{"formula": "Ga2MoTi3(1 1 0) surface", "sg": "P4/mmm", "case": "slab thickness = 4.5 Å", "xc": "r2SCAN", "density of states within about 0.2 eV of the Fermi level [states/eV per atom]": 1.244}
{"formula": "ZnCsBr3(0 0 1) surface", "sg": "C2/m", "case": "slab thickness = 11.6 Å", "xc": "PBEsol", "electron affinity [eV]": 2.38}